Simulation summary

Q: What does scalar-relativistic PBE0 give for an isolated pair of neutral F and Co atoms (lowest electronic state found, classical scattering by the repulsive part of the potential, by centre-of-mass energy) (remark: not checked against measurements)?
A: The elastic momentum-transfer cross section Qm at 100 eV is 2.21 Å², the elastic momentum-transfer cross section Qm at 300 eV is 1.26 Å², the elastic momentum-transfer cross section Qm at 1000 eV is 0.624 Å² and the elastic momentum-transfer cross section Qm at 3000 eV is 0.283 Å².

Q: What does scalar-relativistic LDA give for an isolated system of one neutral iodine atom and one neutral thallium atom (lowest electronic state found, classical scattering by the repulsive part of the potential, by centre-of-mass energy) (remark: not checked against measurements)?
A: The elastic momentum-transfer cross section Qm at 100 eV is 6.02 Å², the elastic momentum-transfer cross section Qm at 300 eV is 3.98 Å², the elastic momentum-transfer cross section Qm at 1000 eV is 2.33 Å² and the elastic momentum-transfer cross section Qm at 3000 eV is 1.30 Å².

Task: estimate the scalar-relativistic PBE0 result for an isolated system of one neutral calcium atom and one neutral hafnium atom (lowest electronic state found, classical scattering by the repulsive part of the potential, by centre-of-mass energy) (remark: not checked against measurements).
Answer: elastic momentum-transfer cross section Qm at 100 eV 4.26 Å², elastic momentum-transfer cross section Qm at 300 eV 2.62 Å², elastic momentum-transfer cross section Qm at 1000 eV 1.43 Å² and elastic momentum-transfer cross section Qm at 3000 eV 0.746 Å²

Task: estimate the scalar-relativistic PBE0 result for an isolated system of one neutral cadmium atom and one neutral cesium atom (lowest electronic state found, classical scattering by the repulsive part of the potential, by centre-of-mass energy) (remark: not checked against measurements).
Answer: elastic momentum-transfer cross section Qm at 100 eV 5.71 Å², elastic momentum-transfer cross section Qm at 300 eV 3.65 Å², elastic momentum-transfer cross section Qm at 1000 eV 2.08 Å² and elastic momentum-transfer cross section Qm at 3000 eV 1.12 Å²

Q: What does scalar-relativistic CCSD(T) give for an isolated pair of neutral Sn and Hf atoms (lowest electronic state found, classical scattering by the repulsive part of the potential, by centre-of-mass energy) (remark: not checked against measurements)?
A: The elastic momentum-transfer cross section Qm at 100 eV is 5.56 Å².

Q: What does scalar-relativistic CCSD(T) give for an isolated pair of neutral La and Bi atoms (lowest electronic state found, classical scattering by the repulsive part of the potential, by centre-of-mass energy) (remark: not checked against measurements)?
A: The elastic momentum-transfer cross section Qm at 100 eV is 6.77 Å², the elastic momentum-transfer cross section Qm at 300 eV is 4.25 Å², the elastic momentum-transfer cross section Qm at 1000 eV is 2.41 Å² and the elastic momentum-transfer cross section Qm at 3000 eV is 1.34 Å².

Q: What does scalar-relativistic ωB97M-V give for an isolated pair of neutral H and Hg atoms (lowest electronic state found, classical scattering by the repulsive part of the potential, by centre-of-mass energy) (remark: not checked against measurements)?
A: The elastic momentum-transfer cross section Qm at 100 eV is 1.23 Å², the elastic momentum-transfer cross section Qm at 300 eV is 0.613 Å², the elastic momentum-transfer cross section Qm at 1000 eV is 0.239 Å² and the elastic momentum-transfer cross section Qm at 3000 eV is 0.0878 Å².

Q: What does scalar-relativistic LDA give for an isolated system of one neutral silicon atom and one neutral rubidium atom (lowest electronic state found, classical scattering by the repulsive part of the potential, by centre-of-mass energy) (remark: not checked against measurements)?
A: The elastic momentum-transfer cross section Qm at 100 eV is 3.94 Å², the elastic momentum-transfer cross section Qm at 300 eV is 2.20 Å², the elastic momentum-transfer cross section Qm at 1000 eV is 1.05 Å² and the elastic momentum-transfer cross section Qm at 3000 eV is 0.488 Å².